Computed values

1. RbZrVF₇ (Cmcm): r2SCAN+U shifted to the HSE06 gap onset of direct absorption at 1 per μm 3.69 eV, calculated onset above band gap 0.28 eV, onset of direct absorption at 10 per μm 3.77 eV, direct absorption at 589 nm 0.00 per μm, efficiency of an ideal solar cell 0.5 μm thick by direct absorption 0.6 %
2. RbCoVSe₃ (P2₁/m): r²SCAN calculated least direct gap 0.36 eV
3. Ba2Y2Ge4O13 (C2/c): r²SCAN mean Bader charge (Ba) 1.66 e, mean Bader charge (Y) 2.30 e, mean Bader charge (Ge) 2.43 e, mean Bader charge (O) -1.36 e
4. C₁₄H₂₀O₂ (P-1): r2SCAN+rVV10 mean Bader charge (C) 0.12 e, mean Bader charge (H) 0.04 e, mean Bader charge (O) -1.24 e
5. Na₂HgAuBr₆ (P1): r2SCAN+rVV10 calculated band gap 0.55 eV
6. Cu₂Co(AsO₄)₂ (P-1): HSE calculated band gap 3.41 eV
7. SrCuBiAs (P4/nmm): r2SCAN+rVV10 interband ε2 (0.5 eV) 46, interband ε2 (0.75 eV) 17, interband ε2 (1 eV) 7.3, interband ε2 (1.25 eV) 2.6, interband ε2 (1.5 eV) 1.4, interband ε2 (2 eV) 2.0
8. Li₃AmS₃ (R-3): r²SCAN sizes of spin moments (with spin-orbit coupling, Am) 5.67 μB, net spin moment (with spin-orbit coupling) 5.85 μB per formula unit